DFT results

At the optB88-vdW level, Al1 In1 Mg1 S2 Se2 (C2) (remark: doubtful: it includes the strain energy of another functional's geometry) shows an energy of mixing from MgInAlSe4 and MgInAlS4 in the I-4 structure of 2.749 meV/atom.